crystal	system	functional	remark	initial-state Ga 1s binding-energy shift (relative to its element's mean in the defect-free film) [eV]	initial-state Ga 1s binding-energy shift (relative to the same atom without the defect) [eV]
gallium zinc oxide (amorphous, 5 Ga per 1 Zn)	Ga atom (bonded to 6 O; 2.61 Å from the defect) at interstitial H (charge -1; as H on metal; nearest metals Ga at 1.6 Å, Ga at 2.3 Å, Ga at 2.6 Å, Ga at 3.0 Å and Ga at 3.2 Å)	DFT-r2SCAN	not checked against measurements; a learned potential made the glass; usually not the lowest form at this charge; without the cell's charged background, about 0.2 eV higher per unit of positive charge; with the core hole its sign may differ	-0.10	0.01